Simulation summary

Si2H6 adsorbed on Ni/Si-terminated NiSi(111) precovered with 8.6 CO per nm², 1.16 nm² cell by optB88-vdW//rev-vdW-DF2 (remark: the same calculation in rev-vdW-DF2 missed its lab check on clean surfaces; the surface itself rearranges; an adsorbed state may be short-lived; it binds differently on the clean surface) → change in adsorption energy from the clean surface (positive if weaker) -0.18 eV
Y at an Nb site in a-Ni60Nb40, arithmetic mean over sites by RPBE on r2SCAN geometries (remark: the same calculation in r2SCAN missed its lab check; a learned potential made the glass; only 1 site gave a value; sites were chosen for an easy hop of the host's atom) → activation energy of the vacancy hop relative to Nb's own (barrier difference less binding) -0.84 eV